[r2SCAN-D4//ωB97X-D3(BJ)] gaseous Zr(OEt)⁺, triplet, cation of: ethoxozirconium (remark: the singlet is spin-contaminated, so the true gap is probably about twice this): electronic energy of the singlet relative to the triplet = 0.21 eV
[ωB97M-V//ωB97X-D3(BJ)] gaseous TiFCl, name: chlorofluorotitanium (remark: the singlet is spin-contaminated, so the true gap is probably about twice this): electronic energy of the singlet relative to the triplet = 0.34 eV
[PBE0-D3(BJ)//ωB97X-D3(BJ)] gaseous WS, name: tungsten monosulfide (remark: the singlet is spin-contaminated, so the true gap is probably about twice this; a ground state's spin is unsure): electronic energy of the singlet relative to the triplet = 0.30 eV
[B2GP-PLYP-D3(BJ)//ωB97X-D3(BJ)] gaseous Ni(OMe)⁻, triplet, anion of: methoxonickel (remark: the singlet is spin-contaminated, so the true gap is probably about twice this; a ground state's spin is unsure): electronic energy of the singlet relative to the triplet = -0.29 eV